According to r2SCAN+rVV10, monoclinic HgTi₂N₂Cl₄ in #14 has a bulk modulus of 34 GPa.
According to r2SCAN+U+rVV10, orthorhombic lithium manganese(III) oxide (LiMnO₂) in #36 has a density of 4.23 g/cm³ and an energy above competing phases of 51 meV/atom. Experimentally, LiMnO2 (orthorhombic, Pmmn) has a density of 4.2 g/cm³.